Computed values

1. bare tetragonal SrTiO3(001), SrO-ended, ordered monolayer of C6H6O (R-OH → RO* + H*, R = phenyl, H* on a surface anion), areal density 3.3 nm⁻², 1-molecule supercell: r²SCAN+rVV10 on rev-vdW-DF2 geometries (remark: not checked against measurements) SAM formation energy per molecule vs the unfunctionalized surface and gas-phase precursor (negative if exothermic) -2.02 eV
2. hydroxylated monoclinic HfO2 (001) with a bridging OH coverage of 7.6 per nm², ordered monolayer of the aminosilane C8H21NSi (O-H* + R-SiMe2(NMe2) → O-SiMe2R* + HNMe2, R = butyl), areal density 2.53 nm⁻², 2-molecule supercell: BEEF-vdW on rev-vdW-DF2 geometries (remark: not checked against measurements) SAM formation energy per molecule vs the unfunctionalized surface and gas-phase precursor (negative if exothermic) -0.80 eV
3. bare TiN(100) surface, ordered monolayer of the alcohol C4H10O (R-OH → RO* + ½ H2, R = butyl), areal density 3.74 nm⁻², 1-molecule supercell: BEEF-vdW on rev-vdW-DF2 geometries (remark: not checked against measurements) SAM formation energy per molecule vs the unfunctionalized surface and gas-phase precursor (negative if exothermic) -1.32 eV, φ (uncoated substrate) 3.15 eV
4. bare Ta(110), ordered monolayer of the thiol C11H25NS (R-SH → RS* + ½ H2, R = 11-aminoundecyl), 4.35 molecules per nm², 1 per cell: r²SCAN+rVV10 on rev-vdW-DF2 geometries (remark: not checked against measurements) SAM formation energy per molecule vs the unfunctionalized surface and gas-phase precursor (negative if exothermic) -3.98 eV, φ (uncoated substrate) 5.01 eV
5. bare β-Ga2O3(010), ordered monolayer of the phosphonic acid C18H39O3P (R-PO(OH)2 → RPO3H* + H*, R = octadecyl, H* on a surface anion), areal density 4.37 nm⁻², 3-molecule supercell: rev-vdW-DF2 (remark: not checked against measurements; the uncoated surface has a lower, rebuilt form; protons moved, so the layer isn't quite the equation's product) SAM formation energy per molecule vs the unfunctionalized surface and gas-phase precursor (negative if exothermic) -4.64 eV, reaction energy per unit area relative to the uncoated surface and gas-phase molecules (negative = favorable) -20.2 eV/nm²
6. bare MgO(100), ordered monolayer of the thiol C18H38S (R-SH → RS* + H*, R = octadecyl, H* on a surface anion), 3.25 molecules per nm², 2 per cell: optB88-vdW on rev-vdW-DF2 geometries (remark: not checked against measurements; protons moved, so the layer isn't quite the equation's product) SAM formation energy per molecule vs the unfunctionalized surface and gas-phase precursor (negative if exothermic) -2.64 eV
7. Si(111) with a full monolayer of atomic H in atop positions, ordered monolayer of the alkene C13H24 (Si-H* + R-CH=CH2 → Si-CH2CH2R*, R = undec-10-enyl), areal density 3.13 nm⁻², 2-molecule supercell: optB88-vdW on rev-vdW-DF2 geometries (remark: not checked against measurements) SAM formation energy per molecule vs the unfunctionalized surface and gas-phase precursor (negative if exothermic) -2.51 eV
8. diamond(111), with one H on each top C atom, ordered monolayer of the alkene C10H20 (C-H* + R-CH=CH2 → C-CH2CH2R*, R = octyl), 5.21 molecules per nm², 2 per cell: r²SCAN+rVV10 on rev-vdW-DF2 geometries (remark: not checked against measurements) SAM formation energy per molecule vs the unfunctionalized surface and gas-phase precursor (negative if exothermic) -1.03 eV
9. uncoated rutile-phase GeO2(110), ordered monolayer of the carboxylic acid C13H26O2 (R-COOH → RCOO* + H*, R = dodecyl, H* on a surface anion), areal density 4.2 nm⁻², 3-molecule supercell: optB88-vdW on rev-vdW-DF2 geometries (remark: not checked against measurements; sensitive to the slab's thickness; protons moved, so the layer isn't quite the equation's product) SAM formation energy per molecule vs the unfunctionalized surface and gas-phase precursor (negative if exothermic) -3.18 eV
10. bare AlN(10-10) surface, ordered monolayer of the phosphonic acid C6H2F5O3P (R-PO(OH)2 → RPO3H* + H*, R = pentafluorophenyl, H* on a surface anion), areal density 4.32 nm⁻², 2-molecule supercell: rev-vdW-DF2 (remark: not checked against measurements; protons moved, so the layer isn't quite the equation's product; the molecules pull a cation off the surface, and may etch it) SAM formation energy per molecule vs the unfunctionalized surface and gas-phase precursor (negative if exothermic) -5.80 eV, reaction energy per unit area relative to the uncoated surface and gas-phase molecules (negative = favorable) -25.0 eV/nm²
11. bare Ni(111), ordered monolayer of the carboxylic acid C12H24O3 (R-COOH → RCOO* + ½ H2, R = 11-hydroxyundecyl), 3.85 molecules per nm², 1 per cell: r²SCAN+rVV10 on rev-vdW-DF2 geometries (remark: not checked against measurements) SAM formation energy per molecule vs the unfunctionalized surface and gas-phase precursor (negative if exothermic) -2.15 eV, φ (uncoated substrate) 5.00 eV
12. clean monoclinic ZrO2(001), ordered monolayer of the alcohol C4H10O (R-OH → RO* + H*, R = butyl, H* on a surface anion), areal density 3.73 nm⁻², 1-molecule supercell: rev-vdW-DF2 (remark: not checked against measurements; the surface may rebuild to a lower form) SAM formation energy per molecule vs the unfunctionalized surface and gas-phase precursor (negative if exothermic) -2.21 eV, reaction energy per unit area relative to the uncoated surface and gas-phase molecules (negative = favorable) -8.2 eV/nm²
13. uncoated θ-TaN(0001) whose outermost layer is Ta, ordered monolayer of the phosphonic acid C6H7O3P (R-PO(OH)2 → RPO3H* + ½ H2, R = phenyl), areal density 3.36 nm⁻², 1-molecule supercell: r²SCAN+rVV10 on rev-vdW-DF2 geometries (remark: not checked against measurements; the uncoated surface has a lower, rebuilt form; a packing that reacted further is lower, so the layer may not last) SAM formation energy per molecule vs the unfunctionalized surface and gas-phase precursor (negative if exothermic) -3.39 eV
14. pristine (100) facet of Cu, ordered monolayer of C6H6O (R-OH → RO* + ½ H2, R = phenyl), areal density 5.26 nm⁻², 2-molecule supercell: r²SCAN+rVV10 on rev-vdW-DF2 geometries (remark: not checked against measurements) SAM formation energy per molecule vs the unfunctionalized surface and gas-phase precursor (negative if exothermic) -0.94 eV, φ (uncoated substrate) 4.66 eV
15. pristine (111) facet of Al, ordered monolayer of the phosphonic acid C11H25O3P (R-PO(OH)2 → RPO3H* + ½ H2, R = undecyl), areal density 4.84 nm⁻², 1-molecule supercell: rev-vdW-DF2 (remark: not checked against measurements; a thicker slab binds a little more weakly) SAM formation energy per molecule vs the unfunctionalized surface and gas-phase precursor (negative if exothermic) -3.27 eV, reaction energy per unit area relative to the uncoated surface and gas-phase molecules (negative = favorable) -15.8 eV/nm²
16. bare RuO2(110) surface, ordered monolayer of the amine C12H27N (R-NH2 → RNH2*, R = dodecyl), areal density 2.55 nm⁻², 1-molecule supercell: BEEF-vdW on rev-vdW-DF2 geometries (remark: not checked against measurements; r2SCAN+rVV10's magnetism here may be an artefact; without spin, though the layer may be magnetic) SAM formation energy per molecule vs the unfunctionalized surface and gas-phase precursor (negative if exothermic) -2.36 eV
17. pristine (110) facet of W, ordered monolayer of the carboxylic acid C12H22O2 (R-COOH → RCOO* + ½ H2, R = undec-10-enyl), areal density 3.54 nm⁻², 1-molecule supercell: r²SCAN+rVV10 on rev-vdW-DF2 geometries (remark: not checked against measurements; a carboxylate has bent over, and binds through its carbon too) SAM formation energy per molecule vs the unfunctionalized surface and gas-phase precursor (negative if exothermic) -3.26 eV
18. pristine (111) facet of Ag, ordered monolayer of the phosphonic acid C11H25O3P (R-PO(OH)2 → RPO3H* + ½ H2, R = undecyl), areal density 4.63 nm⁻², 1-molecule supercell: rev-vdW-DF2 (remark: not checked against measurements) SAM formation energy per molecule vs the unfunctionalized surface and gas-phase precursor (negative if exothermic) -1.88 eV, reaction energy per unit area relative to the uncoated surface and gas-phase molecules (negative = favorable) -8.7 eV/nm², φ (uncoated substrate) 4.77 eV
19. bare Pt(111), ordered monolayer of the phosphonic acid C11H25O3P (R-PO(OH)2 → RPO3H* + ½ H2, R = undecyl), 3.75 molecules per nm², 1 per cell: optB88-vdW on rev-vdW-DF2 geometries (remark: not checked against measurements) SAM formation energy per molecule vs the unfunctionalized surface and gas-phase precursor (negative if exothermic) -2.17 eV
20. bare ZrN(100) surface, ordered monolayer of the carboxylic acid C5H10O2 (R-COOH → RCOO* + ½ H2, R = butyl), areal density 4.77 nm⁻², 1-molecule supercell: BEEF-vdW on rev-vdW-DF2 geometries (remark: not checked against measurements) SAM formation energy per molecule vs the unfunctionalized surface and gas-phase precursor (negative if exothermic) -2.98 eV, φ (uncoated substrate) 2.71 eV
21. bare RuAl(110) surface, ordered monolayer of the thiol C2H6S (R-SH → RS* + ½ H2, R = ethyl), areal density 5.32 nm⁻², 2-molecule supercell: rev-vdW-DF2 (remark: not checked against measurements; r2SCAN+rVV10's magnetism here may be an artefact) SAM formation energy per molecule vs the unfunctionalized surface and gas-phase precursor (negative if exothermic) -2.12 eV, reaction energy per unit area relative to the uncoated surface and gas-phase molecules (negative = favorable) -11.3 eV/nm², φ (uncoated substrate) 4.94 eV
22. clean wurtzite ZnO(10-10), ordered monolayer of the carboxylic acid C12H24O2 (R-COOH → RCOO* + H*, R = undecyl, H* on a surface anion), areal density 2.98 nm⁻², 1-molecule supercell: optB88-vdW on rev-vdW-DF2 geometries (remark: not checked against measurements) SAM formation energy per molecule vs the unfunctionalized surface and gas-phase precursor (negative if exothermic) -3.61 eV
23. bare GaN(10-10) surface, ordered monolayer of the amine C6H7N (R-NH2 → RNH2*, R = phenyl), areal density 4.06 nm⁻², 2-molecule supercell: r²SCAN+rVV10 on rev-vdW-DF2 geometries (remark: not checked against measurements; protons moved, so the layer isn't quite the equation's product) SAM formation energy per molecule vs the unfunctionalized surface and gas-phase precursor (negative if exothermic) -2.69 eV
24. bare Rh(111), ordered monolayer of the phosphonic acid C18H39O3P (R-PO(OH)2 → RPO3H* + ½ H2, R = octadecyl), 4.02 molecules per nm², 1 per cell: rev-vdW-DF2 (remark: not checked against measurements) SAM formation energy per molecule vs the unfunctionalized surface and gas-phase precursor (negative if exothermic) -2.94 eV, reaction energy per unit area relative to the uncoated surface and gas-phase molecules (negative = favorable) -11.8 eV/nm², φ (uncoated substrate) 5.45 eV
25. pristine (0001) facet of Ti, ordered monolayer of the phosphonic acid C8H19O3P (R-PO(OH)2 → RPO3H* + ½ H2, R = octyl), areal density 3.85 nm⁻², 2-molecule supercell: BEEF-vdW on rev-vdW-DF2 geometries (remark: not checked against measurements; r2SCAN+rVV10's magnetism here may be an artefact; a packing with broken molecules is lower, so the layer may not last; without spin, though the layer may be magnetic) SAM formation energy per molecule vs the unfunctionalized surface and gas-phase precursor (negative if exothermic) -3.84 eV
26. uncoated rutile-phase TiO2(110), ordered monolayer of the carboxylic acid C12H24O2 (R-COOH → RCOO* + H*, R = undecyl, H* on a surface anion), areal density 5.23 nm⁻², 2-molecule supercell: r²SCAN+rVV10 on rev-vdW-DF2 geometries (remark: not checked against measurements; sensitive to the slab's thickness; not every molecule is bonded to the surface; protons moved, so the layer isn't quite the equation's product) SAM formation energy per molecule vs the unfunctionalized surface and gas-phase precursor (negative if exothermic) -2.31 eV
27. uncoated rutile-phase SnO2(110), ordered monolayer of the amine C4H11N (R-NH2 → RNH2*, R = butyl), areal density 3.11 nm⁻², 2-molecule supercell: BEEF-vdW on rev-vdW-DF2 geometries (remark: not checked against measurements; sensitive to the slab's thickness) SAM formation energy per molecule vs the unfunctionalized surface and gas-phase precursor (negative if exothermic) -1.59 eV
28. pristine (111) facet of Pd, ordered monolayer of the phosphonic acid C18H39O3P (R-PO(OH)2 → RPO3H* + ½ H2, R = octadecyl), areal density 4.36 nm⁻², 2-molecule supercell: r²SCAN+rVV10 on rev-vdW-DF2 geometries (remark: not checked against measurements; r2SCAN+rVV10's magnetism here may be an artefact; without spin, though the layer may be magnetic) SAM formation energy per molecule vs the unfunctionalized surface and gas-phase precursor (negative if exothermic) -2.69 eV
29. hydroxylated alpha-phase Al2O3 (1-102) carrying terminal OH at 4.1 nm⁻² and bridging OH at 4.1 nm⁻², ordered monolayer of the silanetriol C10H7F17O3Si (O-H* + R-Si(OH)3 → O-Si(OH)2R* + H2O, R = 1H,1H,2H,2H-perfluorodecyl), areal density 2.74 nm⁻², 2-molecule supercell: BEEF-vdW on rev-vdW-DF2 geometries (remark: not checked against measurements; the silanes aren't cross-linked) SAM formation energy per molecule vs the unfunctionalized surface and gas-phase precursor (negative if exothermic) -2.27 eV
30. bare Au(111), ordered monolayer of the carboxylic acid C3H6O2 (R-COOH → RCOO* + ½ H2, R = ethyl), 4.58 molecules per nm², 1 per cell: r²SCAN+rVV10 on rev-vdW-DF2 geometries (remark: not checked against measurements; without the herringbone reconstruction) SAM formation energy per molecule vs the unfunctionalized surface and gas-phase precursor (negative if exothermic) 0.00 eV, φ (uncoated substrate) 5.25 eV
31. pristine (110) facet of Nb, ordered monolayer of the amine C4H11N (R-NH2 → RNH2*, R = butyl), areal density 4.34 nm⁻², 1-molecule supercell: BEEF-vdW on rev-vdW-DF2 geometries (remark: not checked against measurements) SAM formation energy per molecule vs the unfunctionalized surface and gas-phase precursor (negative if exothermic) -0.94 eV, φ (uncoated substrate) 4.68 eV
32. 4H-polytype SiC(0001) with every topmost Si atom bearing one OH, ordered monolayer of the aminosilane C15H35NOSi (O-H* + R-SiMe2(NMe2) → O-SiMe2R* + HNMe2, R = 11-hydroxyundecyl), areal density 2.04 nm⁻², 1-molecule supercell: r²SCAN+rVV10 on rev-vdW-DF2 geometries (remark: not checked against measurements; on the hexagonally stacked one of this polytype's two terraces; the reference surface relaxed to a lower form) SAM formation energy per molecule vs the unfunctionalized surface and gas-phase precursor (negative if exothermic) -1.03 eV